## a-SiBCN (8 at.% H, Si28B24N54C8H10 supercell), reaction Si-N + NH3 → Si-NH2 + H-N of one molecule with one Si-N bond, one 1.84 Å bond screened for low saddle-point and product energies, nearest neighbours 4 N for the attacked Si and 3 Si for the leaving N, whose remaining bonds lie 108° and 129° from this one
PBE0-D3(BJ) on r2SCAN+rVV10 geometries results
remark: the same calculation in r2SCAN+rVV10 missed its lab check on reaction energies; the glass is a bond-switching model; this glass's gap and easiest reactions may be those of defects
ΔE_rxn (vs. free molecule + empty glass, negative = favourable): -1.77 eV

## N on Si's site with added H near the interface of pseudomorphic Si0.75Ge0.25 on Si(001), 3.7 angstroms inside the silicon from interface 1
r²SCAN results
remark: one site in one model; not checked against measurements
Eb(H) at constant q = 0 (vs. free H atom, Eb > 0 means bound): 2.93 eV
H binding energy Eb (free-atom reference, EF at the Si0.75Ge0.25 VBM, positive = bound): 2.93 eV
Eb vs. free H atom (EF = Ev + Eg/2 in Si0.75Ge0.25, > 0 if bound): 2.93 eV
energy cost of removing the bound H as a free atom with EF at the conduction band edge of Si0.75Ge0.25: 2.77 eV

## cyclo[C(CH3)CH2CH2CHCH]* on Ir(211)
rev-vdW-DF2 results
adsorbate net charge from Bader charge analysis: -0.03 e
ΔΦ upon adsorption (1 adsorbate per 1.09 nm²): -0.92 eV
highest harmonic vibrational frequency of the adsorbate: 3061 1/cm

## amorphous SiO2 with 4.1 OH per nm², etch step (*O)2SiF2 + PF3(g) → (*O)SiF3 + *OPF2 (PF3 breaking the Si-O back bond; once the site has reacted with 1 HF), at the Si that starts bonded to F at 1.57, F at 1.58, O at 1.60 and O at 1.61 Å, whose 1.61 Å bond breaks, 1.45 nm² cell
r2SCAN+rVV10 results
remark: one patch of a glass that a learned potential made; one site of one small amorphous model; the surface is metastable, as it has a lower form
newly formed Si–F bond distance in the product state: 1.57 Å
newly formed O–P bond distance in the product state: 1.62 Å

## amorphous In-Ga-Zn oxide (In:Ga:Zn = 2:1:2), Zn atom (bonded to 4 O; 3.16 Å from the defect) at interstitial H (charge -1; as H on metal; nearest metals Zn at 1.6 Å, In at 2.1 Å, Zn at 2.5 Å, Ga at 2.5 Å and Zn at 3.2 Å)
LAK on r2SCAN geometries results
remark: such values missed their lab check; a learned potential made the glass; usually not the lowest form at this charge; includes a lasting rearrangement of the glass
C_Q (e²qQ/h) of ⁶⁷Zn: 13.8 MHz

## monoclinic HfO2(001) film with TaN(001) top and bottom electrodes, N atom (bonded to 6 Ta at 2.12 to 2.40 Å; 2.2 Å into the electrode from the electrode's outer plane) in a stack
PBEsol ΔSCF on r2SCAN geometries results
remark: atoms' shifts narrowly missed their lab check; one small model of the interface; the stack has a lower, rebuilt form
N 1s core-level binding energy referenced to EF and calibrated against one experimental peak: 398.35 eV
N 1s core-level shift relative to the mean binding energy inside the electrode: 0.34 eV
N 1s BE shift due to initial-state effects, relative to the average BE inside the electrode: 0.28 eV
core-hole screening contribution to the N 1s binding energy shift from the average line position inside the electrode: 0.06 eV

## interstitial Cu in amorphous Y2O3, cell average, taking the minimum-energy configuration from each cell
PBEsol on r2SCAN geometries results
remark: not checked against measurements; a learned potential made the glass; charge or spin leaves the guest in some cells
trap level Et − Ev (+1/-1): 2.99 eV

## H-passivated Si(001)-(2×1) with nonrebonded SB step edges, reaction BH3(g) + H* → BH2* + H2(g) (exchange with a surface group; the two bonds swap partners) at a surface Si atom at a step's edge, 4.73 nm² surface cell
RPBE//r2SCAN+rVV10 results
remark: not checked against measurements
energy of adsorption before reaction, with negative values for bound states: -0.36 eV
reaction energy ΔE, separated reactants → separated products: 0.06 eV
energy of the adsorbed products relative to the separated reactants, before desorption: 0.06 eV
desorption energy of the gas-phase product: 0.00 eV